With harmonic transition-state theory on RPBE//rev-vdW-DF2, we obtain for splitting of an adsorbed CO species into atomic C and atomic O, both adsorbed on Rh(111) a log10 of the forward rate constant in s⁻¹ (200 °C) of -19.5, a log10 of the forward rate constant in s⁻¹ (300 °C) of -13.9, a log10 of the forward rate constant in s⁻¹ (400 °C) of -10.0, a log10 of the backward rate constant in s⁻¹ (300 °C, per site at unit coverages) of -2.4 and a log10 of the reaction probability per collision from the gas (300 °C) of -16.6.